First-principles data

Calculations on LaBr (lanthanum bromide) (P6_3/mmc, No. 194) with DFT-PBEsol yield a ρ(300 K) of 19.1 μΩ-cm.
With DFT-PBEsol, we obtain for CaRh2Ge2 (calcium rhodium germanide) (I4/mmm, No. 139) a ρ(300 K) of 13.3 μΩ-cm.
Calculations on intermetallic PrPd2Ag7 (P4/mmm, No. 123) with DFT-r2SCAN yield a ρ(300 K) of 9.0 μΩ-cm.
In experiments on Al3Hf (I4/mmm), the resistivity is 16.8 μΩ cm (293 K). Calculations on L12 Al3Hf with DFT-r2SCAN yield a ρ(300 K) of 8.2 μΩ-cm.
Calculations on K2Cd2SnP (potassium cadmium tin phosphide) (P4mm, No. 99) with DFT-r2SCAN yield a ρ(300 K) of 34.3 μΩ-cm.
Calculations on intermetallic Pd3CdPb2 (P6/mmm, No. 191) with DFT-PBEsol yield a ρ(300 K) of 27.5 μΩ-cm.
Calculations on RbRu2P2 (rubidium ruthenium phosphide) (I4/mmm, No. 139) with DFT-r2SCAN yield a ρ(300 K) of 22.7 μΩ-cm.
Calculations on intermetallic BaPd2Bi2 (P2_1/m, No. 11) with DFT-r2SCAN yield a ρ(300 K) of 38.7 μΩ-cm.
In experiments on LaIn3 (Pm-3m), the resistivity is 15.7 μΩ cm (AuCu3 type, single crystal, 300 K, four-probe dc). With DFT-PBEsol, we obtain for intermetallic LaIn3 (Pm-3m, No. 221) a ρ(300 K) of 16.0 μΩ-cm.
With DFT-PBEsol, we obtain for Li2AgIn (F-43m) a ρ(300 K) of 7.7 μΩ-cm.
With DFT-r2SCAN, we obtain for Ni2YbB2C (I4/mmm, No. 139) a ρ(300 K) of 16.7 μΩ-cm.
Calculations on Sc2B2S (R-3m, No. 166) with DFT-r2SCAN yield a ρ(300 K) of 18.3 μΩ-cm.